C5H7Cl3O in P21/c was studied in r2SCAN+rVV10, where its nearest neighbours (C–H) equals 1.09 Å, its nearest neighbours (C–O) equals 1.21 Å and its nearest neighbours (C–Cl) equals 1.77 Å.